{"compound": "Ni₂P₂Sc", "space_group": "I4/mmm", "method": "r²SCAN", "reflectance (450 nm) [%]": 47, "reflectance (550 nm) [%]": 48, "reflectance (633 nm) [%]": 49, "reflectance (650 nm) [%]": 50}
{"compound": "AgIr₅Sc₆", "space_group": "Immm", "method": "r²SCAN", "reflectance (450 nm) [%]": 33, "reflectance (550 nm) [%]": 50, "reflectance (633 nm) [%]": 59, "reflectance (650 nm) [%]": 61}
{"compound": "telluronevskite (Bi₃Se₂Te)", "space_group": "P3̄m1", "method": "r2SCAN+rVV10", "reflectance (450 nm) [%]": 63, "reflectance (550 nm) [%]": 58, "reflectance (633 nm) [%]": 52, "reflectance (650 nm) [%]": 52}
{"compound": "AlC₃Nb₄", "space_group": "P6₃/mmc", "method": "r²SCAN", "reflectance (450 nm) [%]": 56, "reflectance (550 nm) [%]": 56, "reflectance (633 nm) [%]": 58, "reflectance (650 nm) [%]": 58}